First-principles data

Formula; Symmetry; Theory; Mixing energy relative to Ga3AlNP3 and In3AlNP3 in the R3m structure [meV per atom]
In2GaAlNP3; Cm; DFT (PBEsol); -44.53